Computed values

bare tungsten(110), reaction [C6H5N]H* + Ta(NMe2)5 → [C6H5N]Ta(NMe2)4* + HNMe2 (Ta(NMe2)5 = pentakis(dimethylamido)tantalum) at a full inhibitor layer of aniline (bound by aniline → C6H6N* + ½ H2; 2.7 per nm²), 1.48 nm² cell by optB88-vdW//r²SCAN+rVV10 (remark: not checked against measurements) → ETS relative to the separated reactants 0.65 eV, reaction barrier from the adsorbed state 1.87 eV, reaction energy to the adsorbed products, relative to the separated reactants 0.04 eV, E(separated products) − E(separated reactants) 0.40 eV